Calculated properties

gaseous Ru(cyclo[CHCHCHCHN])F / ωB97X-D3(BJ) / dipole moment: 3.08 D
gaseous RuH(GeH3)(tmm)(CO)2, tmm: trimethylenemethane / ωB97X-D3(BJ) (remark: a species has a lower, rearranged form) / dipole moment: 1.38 D
gaseous Cd2I4, the dimer of CdI2, from the crystalline phase in P3m1 with Z_prim = 10 / rev-vdW-DF2 / dipole moment: 0.00 D
gaseous Ge(OH)(iPr-amd), name: (N,N'-diisopropylacetamidinato)(hydroxo)germanium / ωB97M-V without VV10//ωB97X-D3(BJ) / dipole moment: 4.92 D